Calculated properties

triclinic Cd1 F12 Ta2 in P-1 by r²SCAN+rVV10 → magnetization M 0.00 μ_B/atom
K3GdBr6 in P21/c by DFT-HSE06 → calculated Eg (direct) 5.57 eV